Relaxed structures from a DFT study of the reaction MoO2Cl2* → MoOCl2* + O* on Si-terminated Mo3Si(110) precovered with 7.4 CH3 per nm²

They can include metastable forms and reference structures, such as a clean host or a free molecule. Learned potentials proposed many of the starting structures, and made any amorphous part.

A slab (C10H30Mo48Si24), relaxed in rev-vdW-DF2 with the first 32 atoms held:
112
Lattice="11.9807 0 0 -3.9936 11.2955 0 0 0 22.5" pbc="T T F"
Si 5.99 0 6
Si 9.984 1.412 6
Si 1.997 2.824 6
Si 5.99 4.236 6
Si -1.997 5.648 6
Si 1.997 7.06 6
Si 5.99 8.472 6
Si -1.997 9.884 6
Mo 0.499 0.706 6.865
Mo 3.494 0.706 6.865
Mo -0.499 3.53 6.865
Mo 8.486 3.53 6.865
Mo 4.493 6.354 6.865
Mo 7.488 6.354 6.865
Mo 0.499 9.178 6.865
Mo 3.494 9.178 6.865
Mo 7.987 0.706 7.729
Mo 5.99 2.118 7.729
Mo 3.994 3.53 7.729
Mo 1.997 4.942 7.729
Mo 0 6.354 7.729
Mo -1.997 7.766 7.729
Mo 7.987 9.178 7.729
Mo 5.99 10.589 7.729
Mo 1.498 2.118 8.594
Mo 10.483 2.118 8.594
Mo 6.489 4.942 8.594
Mo 9.485 4.942 8.594
Mo 2.496 7.766 8.594
Mo 5.491 7.766 8.594
Mo -1.498 10.589 8.594
Mo 1.498 10.589 8.594
Si 3.989 1.422 9.436
Si 0.002 4.239 9.422
Si 3.982 5.655 9.43
Si 7.998 7.059 9.436
Si 0.011 8.464 9.43
Si 4.002 9.896 9.425
Si 11.971 0.012 9.454
Si 8.002 2.819 9.454
Mo 6.526 0.763 10.313
Mo 5.473 3.476 10.322
Mo 2.518 3.599 10.337
Mo -1.439 6.398 10.336
Mo -2.541 9.143 10.322
Mo 6.531 9.231 10.313
Mo 9.473 0.689 10.39
Mo 1.437 6.268 10.383
Mo 2.003 0.709 11.115
Mo 0.026 2.159 11.143
Mo 10.014 3.57 11.142
Mo 7.988 4.949 11.114
Mo 5.997 6.36 11.121
Mo 4.003 7.763 11.107
Mo 1.992 9.186 11.107
Mo 0.004 10.598 11.121
Mo 4.421 10.489 11.945
Mo 4.48 2.051 11.985
Mo 7.506 2.225 12.014
Mo 3.574 5.003 11.976
Mo 8.427 7.732 11.986
Mo -0.467 7.862 11.975
Mo 7.584 10.642 12.016
Mo 0.358 4.743 12.226
Si 6.004 0.03 12.816
Si 2.055 2.816 12.818
Si 5.974 4.228 12.838
Si 9.958 5.702 12.815
Si 2.026 7.102 12.753
Si 6.014 8.493 12.814
Si -1.998 9.866 12.838
Si 9.912 1.306 12.908
H 7.908 2.796 14.075
H 7.971 11.177 14.086
C 11.117 0.586 14.289
C 8.849 2.227 14.283
C 0.364 4.754 14.454
H 3.425 1.669 14.585
C 2.529 2.316 14.614
C 9.321 5.998 14.607
H 8.419 6.639 14.571
C 2.18 7.314 14.648
H -0.369 1.472 14.717
H 9.528 2.988 14.699
H -0.252 3.875 14.728
C 5.886 4.579 14.726
C 5.753 8.365 14.713
C -1.634 9.895 14.726
C 1.96 11.044 14.716
H 2.801 8.203 14.819
H 1.347 4.622 14.918
H -0.096 5.633 14.919
H 4.902 5.01 14.978
H 5.29 7.402 14.974
H -0.885 9.123 14.97
H 1.237 10.257 14.97
H 10.493 0.096 15.05
H 8.592 1.487 15.056
H 1.731 1.748 15.116
H 9.036 5.061 15.112
H 6.662 5.285 15.053
H 2.66 6.445 15.122
H 1.2 7.464 15.127
H 5.092 9.173 15.067
H 2.952 10.737 15.087
H -1.244 10.867 15.058
H 5.671 0.677 15.238
H 2.778 3.198 15.222
H -1.909 6.521 15.216
H 6.714 8.456 15.243
H 5.992 3.64 15.293
H -2.55 9.66 15.293
